{"compound": "YAuCuSi2", "space_group": "I-4m2", "method": "GGA-PBEsol", "remark": "without LO-TO splitting", "top zone-centre optical mode [cm⁻¹]": 485}
{"compound": "HgSbP", "space_group": "P3m1", "method": "GGA-PBEsol", "remark": "without LO-TO splitting", "top zone-centre optical mode [cm⁻¹]": 256}
{"compound": "MnCo₃Al₂", "space_group": "P4/mmm", "method": "PET-OMat-S (machine-learned potential)", "remark": "without LO-TO splitting", "top zone-centre optical mode [cm⁻¹]": 370}
{"compound": "Mo₂VO₆", "space_group": "P4₂/mnm", "method": "SevenNet-l3i5 (machine-learned potential)", "remark": "doubtful: it relaxed to a cell whose proportions differ from the given one's by over 8%; without LO-TO splitting", "top zone-centre optical mode [cm⁻¹]": 649}
{"compound": "CuIn₂AsTe₂", "space_group": "I4̄m2", "method": "PET-OMat-S (machine-learned potential)", "remark": "without LO-TO splitting", "top zone-centre optical mode [cm⁻¹]": 197}
{"compound": "Hf2NiZnN", "space_group": "P4/nmm", "method": "MACE-MPA-0 (machine-learned potential)", "remark": "without LO-TO splitting", "top zone-centre optical mode [cm⁻¹]": 504}
{"compound": "CaAuZn₂", "space_group": "Cmcm", "method": "GGA-PBEsol", "remark": "without LO-TO splitting", "top zone-centre optical mode [cm⁻¹]": 213}
{"compound": "FeNi₅", "space_group": "P4/mmm", "method": "r²SCAN", "remark": "without LO-TO splitting", "top zone-centre optical mode [cm⁻¹]": 297}
{"compound": "ordered GaP₀.₂As₀.₈", "space_group": "Imm2", "method": "GGA-PBEsol", "remark": "without LO-TO splitting", "top zone-centre optical mode [cm⁻¹]": 353}
{"compound": "Mg₂CuInS₄", "space_group": "I4̄2m", "method": "PET-OMat-S (machine-learned potential)", "remark": "without LO-TO splitting", "top zone-centre optical mode [cm⁻¹]": 342}
{"compound": "Ir₂AuZn₃", "space_group": "P4/mmm", "method": "PET-MAD-S 1.6 (machine-learned potential)", "remark": "without LO-TO splitting", "top zone-centre optical mode [cm⁻¹]": 216}
{"compound": "KCrSeTe", "space_group": "R3m", "method": "SevenNet-0 (machine-learned potential)", "remark": "without LO-TO splitting", "top zone-centre optical mode [cm⁻¹]": 197}
{"compound": "ordered Ta₀.₆₂₅Nb₀.₃₇₅", "space_group": "P4/mmm", "method": "GGA-PBEsol", "remark": "without LO-TO splitting", "top zone-centre optical mode [cm⁻¹]": 199}
{"compound": "LaZrTe₃", "space_group": "C2/m", "method": "PET-MAD-S 1.6 (machine-learned potential)", "remark": "without LO-TO splitting", "top zone-centre optical mode [cm⁻¹]": 206}
{"compound": "Pd₂Au₂Al", "space_group": "I4/mmm", "method": "SevenNet-0 (machine-learned potential)", "remark": "without LO-TO splitting", "top zone-centre optical mode [cm⁻¹]": 281}
{"compound": "SrIn₂I₄", "space_group": "C2/m", "method": "SevenNet-0 (machine-learned potential)", "remark": "without LO-TO splitting", "top zone-centre optical mode [cm⁻¹]": 116}